{"compound": "SiP", "space_group": "P63/mmc", "method": "derived from diffusion Monte Carlo on cohesion (with LDA's fixed nodes) and from the RPA on formation and cohesion (on r2SCAN's orbitals)", "RPA underestimate of E_coh [eV atom⁻¹]": 0.11}
{"compound": "Al2BeS4", "space_group": "I-42m", "method": "derived from diffusion Monte Carlo on cohesion (with LDA's fixed nodes) and from the RPA on formation and cohesion (on r2SCAN's orbitals)", "RPA underestimate of E_coh [eV atom⁻¹]": 0.19}
{"compound": "β-Na2S2", "space_group": "P63/mmc", "method": "derived from diffusion Monte Carlo on cohesion (with LDA's fixed nodes) and from the RPA on formation and cohesion (on r2SCAN's orbitals)", "RPA underestimate of E_coh [eV atom⁻¹]": 0.11}
{"compound": "Al2Mg2Se4S", "space_group": "P-3m1", "method": "derived from diffusion Monte Carlo on cohesion (with LDA's fixed nodes) and from the RPA on formation and cohesion (on r2SCAN's orbitals)", "RPA underestimate of E_coh [eV atom⁻¹]": 0.26}